DFT results

vdW-DF-cx gives In5PAs4 (Imm2) (+1.5% biaxial strain in the (100) plane) a volume of 28.9 Å³/atom.
rev-vdW-DF2 predicts that TiMn2Te6 (C2/m) (+4.5% shear strain between [010] and [001]) has a mean distance to the nearest neighbour of 2.655 Å, a shortest distance from Te to its first shell of neighbours of 2.641 Å and a longest distance from Te to its first shell of neighbours of 2.775 Å.
PBEsol+DMFT gives Nb2TiO6 (C2/c) a largest lasting moment of a d shell in the paramagnet of 0.180 μB, a largest instantaneous moment of a d shell of 1.460 μB and a mass enhancement of the quasiparticles of 1.186.
HISS predicts that C4H6N4O3S2 (P-1) (at 3 GPa) has a theoretical smallest direct gap of 4.866 eV.